Calculated properties

crystal	symmetry	system	functional	remark	result
Cs8N21OH	Pmm2, No. 25	-	DFT-r2SCAN	-	ε_STH − ε_VBM 2.40 eV; hole self-trapping energy 1.22 eV
Cu2Pt13Ni3	P-31m, No. 162	-	DFT-r2SCAN	-	shear modulus 86 GPa; E 230 GPa
stannite ZnCu2SiTe4	-	-	DFT-r2SCAN	-	enthalpy of formation -0.23 eV per atom
hexagonal molybdenum monophosphide(10-11) slab	-	-	RPBE	on the Mo side of (10−11), next to Mo and P	RPBE energy barrier for dissociative chemisorption of N2(g) 1.68 eV; RPBE activation energy for N2* dissociation 2.25 eV; RPBE transition-state energy for N2 dissociation 1.68 eV; RPBE dissociative adsorption energy of N2 (adjacent fragments) -0.13 eV
Zr3P	P4_2/n, No. 86	-	DFT-r2SCAN	-	atomic volume 19.7 Å3/atom
B33 zirconium cobalt(010) slab	-	-	r2SCAN+rVV10	-	surface energy per unit area 1.84 J/m2
Ba2AlTaO6 (barium aluminum tantalate)	P6_3mc, No. 186	-	DFT-HSE06	-	atomic volume 12.9 Å3/atom
Pd3NiSi4	Pm, No. 6	-	DFT-r2SCAN	-	density 7.23 g cm⁻³; signed distance to the hull of all other phases (positive above) 36 meV per atom; atomisation energy per atom 4.93 eV per atom; density of states at the Fermi energy 0.26 per eV per atom
lead-zinc melilite (ZnPb2Si2O7)	-	-	mBJ	-	computed E_g (mBJ) 4.46 eV
Al2AcN3	Cmc2_1, No. 36	-	DFT-r2SCAN	-	enthalpy of formation -1.51 eV per atom
VMgO2	P2/m, No. 10	-	DFT-r2SCAN	-	density 4.66 g cm⁻³; signed distance to the hull of all other phases (positive above) 24 meV per atom; atomisation energy per atom 5.61 eV per atom
Sc2Hf5Nb3C10	P21/m	(301) surface	DFT-r2SCAN	-	surface energy per unit area 1.69 J/m2
Hf2AcN3	P-3m1, No. 164	-	DFT-r2SCAN	-	bulk modulus B_0 190 GPa
ThCd8Cu16Si7Te32	P-42m, No. 111	-	HSEsol	-	enthalpy of formation -0.31 eV per atom
delafossite CuTaN2	R-3m	-	DFT-r2SCAN	-	magnetization M 0.00 μB per atom
Cs2Cd6S7	P42nm	-	r2SCAN+rVV10	-	magnetization M 0.00 μB per atom